DFT results

VRuIrGa (F$\bar{4}$3m) by r2SCAN → absorption cross section per unit volume of a small sphere in water from 400 to 700 nm 6.6 μm²/μm³, absorption cross section per unit volume of a small sphere in water from 700 to 1350 nm 1.9 μm²/μm³
Rh$_5$Zn$_2$InB$_2$ (P4/mbm) by r2SCAN → absorption cross section per unit volume of a small sphere in water from 400 to 700 nm 17 μm²/μm³, absorption cross section per unit volume of a small sphere in water from 700 to 1350 nm 6.6 μm²/μm³
Ho$_2$RhGe$_2$ (C2/m) by r2SCAN → absorption cross section per unit volume of a small sphere in water from 400 to 700 nm 15 μm²/μm³, absorption cross section per unit volume of a small sphere in water from 700 to 1350 nm 6.3 μm²/μm³
BaRh3 (R-3m) by r2SCAN → absorption cross section per unit volume of a small sphere in water from 400 to 700 nm 16 μm²/μm³, absorption cross section per unit volume of a small sphere in water from 700 to 1350 nm 4.0 μm²/μm³
Ca$_2$Ni$_3$CuGe$_4$ (P$\bar{4}$m2) by r2SCAN → absorption cross section per unit volume of a small sphere in water from 400 to 700 nm 30 μm²/μm³, absorption cross section per unit volume of a small sphere in water from 700 to 1350 nm 4.9 μm²/μm³
LaHfTaIr$_2$ (I$\bar{4}$m2) by r2SCAN → absorption cross section per unit volume of a small sphere in water from 400 to 700 nm 15 μm²/μm³, absorption cross section per unit volume of a small sphere in water from 700 to 1350 nm 6.2 μm²/μm³
V3Cu2 (I4/mmm) by r2SCAN → absorption cross section per unit volume of a small sphere in water from 400 to 700 nm 10 μm²/μm³, absorption cross section per unit volume of a small sphere in water from 700 to 1350 nm 3.7 μm²/μm³
IrGaAl (Pnma) by r2SCAN → absorption cross section per unit volume of a small sphere in water from 400 to 700 nm 11 μm²/μm³, absorption cross section per unit volume of a small sphere in water from 700 to 1350 nm 5.7 μm²/μm³
Hf$_6$AgAs$_2$ (P$\bar{6}$2m) by r2SCAN → absorption cross section per unit volume of a small sphere in water from 400 to 700 nm 14 μm²/μm³, absorption cross section per unit volume of a small sphere in water from 700 to 1350 nm 4.3 μm²/μm³
PdGa$_3$Sn (P2$_1$/m) by r2SCAN → absorption cross section per unit volume of a small sphere in water from 400 to 700 nm 7.4 μm²/μm³, absorption cross section per unit volume of a small sphere in water from 700 to 1350 nm 2.3 μm²/μm³
Ti$_4$CAs$_2$N (P$\bar{3}$m1) by r2SCAN → absorption cross section per unit volume of a small sphere in water from 400 to 700 nm 14 μm²/μm³, absorption cross section per unit volume of a small sphere in water from 700 to 1350 nm 5.6 μm²/μm³
Mg$_6$Ni$_{16}$As$_7$ (Fm$\bar{3}$m) by r2SCAN → absorption cross section per unit volume of a small sphere in water from 400 to 700 nm 19 μm²/μm³, absorption cross section per unit volume of a small sphere in water from 700 to 1350 nm 6.8 μm²/μm³
La2BiSe (R-3m) by r²SCAN+rVV10 → absorption cross section per unit volume of a small sphere in water from 400 to 700 nm 12 μm²/μm³, absorption cross section per unit volume of a small sphere in water from 700 to 1350 nm 12 μm²/μm³
SrCaSbF$_2$ (I4mm) by r2SCAN → absorption cross section per unit volume of a small sphere in water from 400 to 700 nm 38 μm²/μm³, absorption cross section per unit volume of a small sphere in water from 700 to 1350 nm 2.8 μm²/μm³
Sr$_3$ScHf$_2$As$_6$ (C2/m) by r²SCAN+rVV10 → absorption cross section per unit volume of a small sphere in water from 400 to 700 nm 18 μm²/μm³, absorption cross section per unit volume of a small sphere in water from 700 to 1350 nm 6.2 μm²/μm³
LaFe$_2$Al$_2$B (P4/mmm) by r2SCAN → absorption cross section per unit volume of a small sphere in water from 400 to 700 nm 16 μm²/μm³, absorption cross section per unit volume of a small sphere in water from 700 to 1350 nm 6.5 μm²/μm³
Sc$_2$IrGe (P2$_1$/m) by r2SCAN → absorption cross section per unit volume of a small sphere in water from 400 to 700 nm 14 μm²/μm³, absorption cross section per unit volume of a small sphere in water from 700 to 1350 nm 4.8 μm²/μm³
BaMg$_6$Zn$_6$ (Immm) by r2SCAN → absorption cross section per unit volume of a small sphere in water from 400 to 700 nm 9.5 μm²/μm³, absorption cross section per unit volume of a small sphere in water from 700 to 1350 nm 2.4 μm²/μm³
Nb$_2$FeSi$_3$ (P6$_3$/mmc) by r2SCAN → absorption cross section per unit volume of a small sphere in water from 400 to 700 nm 7.9 μm²/μm³, absorption cross section per unit volume of a small sphere in water from 700 to 1350 nm 4.3 μm²/μm³
Ti4MnFe (P4/mmm) by r2SCAN → absorption cross section per unit volume of a small sphere in water from 400 to 700 nm 9.6 μm²/μm³, absorption cross section per unit volume of a small sphere in water from 700 to 1350 nm 3.8 μm²/μm³
Y$_2$Pt$_5$Cu$_2$Ga (P4/mbm) by r2SCAN → absorption cross section per unit volume of a small sphere in water from 400 to 700 nm 16 μm²/μm³, absorption cross section per unit volume of a small sphere in water from 700 to 1350 nm 4.0 μm²/μm³
Ca$_5$YAg$_6$ (Cmmm) by r2SCAN → absorption cross section per unit volume of a small sphere in water from 400 to 700 nm 45 μm²/μm³, absorption cross section per unit volume of a small sphere in water from 700 to 1350 nm 8.6 μm²/μm³
Ti$_4$CuAu$_3$ (P4mm) by r2SCAN → absorption cross section per unit volume of a small sphere in water from 400 to 700 nm 13 μm²/μm³, absorption cross section per unit volume of a small sphere in water from 700 to 1350 nm 4.0 μm²/μm³
Ti$_2$NiP (P2$_1$/m) by r2SCAN → absorption cross section per unit volume of a small sphere in water from 400 to 700 nm 12 μm²/μm³, absorption cross section per unit volume of a small sphere in water from 700 to 1350 nm 5.8 μm²/μm³